First-principles data

## monoclinic PtCu3Au4 (space group C2/m)
DFT (r2SCAN) results
interband ε2 (3 eV): 8.0
interband ε2 (5 eV): 5.0

## Sr7Al13 (space group P-3m1)
DFT (r2SCAN) results
interband ε2 (3 eV): 12
interband ε2 (5 eV): 4.5

## orthorhombic FeRh2Pt (space group Pmm2)
DFT (r2SCAN) results
interband ε2 (0.5 eV): 125
interband ε2 (0.75 eV): 84
interband ε2 (1 eV): 66
interband ε2 (1.25 eV): 65
interband ε2 (1.5 eV): 57
interband ε2 (2 eV): 37

## orthorhombic ZrTi2Mn (space group Immm)
DFT (r2SCAN) results
interband ε2 (3 eV): 20
interband ε2 (5 eV): 11

## orthorhombic Sc6Ni5Al (space group Cmmm)
DFT (r2SCAN) results
interband ε2 (0.5 eV): 53
interband ε2 (0.75 eV): 32
interband ε2 (1 eV): 16
interband ε2 (1.25 eV): 11
interband ε2 (1.5 eV): 7.4
interband ε2 (2 eV): 8.6

## Zn6Ga2Al (space group P-1)
DFT (r2SCAN) results
interband ε2 (0.5 eV): 162
interband ε2 (0.75 eV): 78
interband ε2 (1 eV): 41
interband ε2 (1.25 eV): 35
interband ε2 (1.5 eV): 30
interband ε2 (2 eV): 25

## tetragonal ordered HgTe0.5Se0.5 (space group P-4m2)
r2SCAN+rVV10 results
interband ε2 (3 eV): 7.7
interband ε2 (5 eV): 8.6

## AgSb4Se7 (space group P-3m1)
r2SCAN+rVV10 results
interband ε2 (3 eV): 30
interband ε2 (5 eV): 4.0